Calculated properties

a substitutional chlorine impurity (Cl_O) in amorphous In-Ga-Zn-O of composition In:Ga:Zn = 4:2:3 (Fermi level at the conduction band minimum, against ½Cl2 and ½O2) was studied in DD-PBE0 (remark: a learned potential made the glass; not checked against measurements; some of its traps are shallow in r2SCAN, and may ionise in a larger cell), where its standard deviation over sites of the formation energy (charge -1) equals 0.77 eV.
Within HSE, an O vacancy occupied by a single H atom in amorphous In-Sn-Zn-O (In:Sn:Zn = 1:1:1) (Fermi level at the conduction band minimum, against ½O2 and ½H2) (remark: a learned potential made the glass; not checked against measurements; some of its traps are shallow in r2SCAN, and may ionise in a larger cell; at some sites another trap is over 1 eV lower) is found to have a standard deviation over sites of the formation energy (charge -1) of 0.85 eV.
Within r²SCAN, H_O in a-GaSnO (Ga:Sn = 1:1) (Fermi level at the conduction band minimum, against ½O2 and ½H2) (remark: a learned potential made the glass; not checked against measurements) is found to have a standard deviation over sites of the formation energy (charge +1) of 0.38 eV.
Within HSE06 (relaxed in HSE06), oxygen interstitial (O_i) in a-In-Ga-Zn-O with In:Ga:Zn = 2:1:1 (Fermi level at the conduction band minimum, against ½O2) (remark: a learned potential made the glass; not checked against measurements, and a related check on crystals missed) is found to have a standard deviation over sites of the formation energy (charge -2) of 0.34 eV.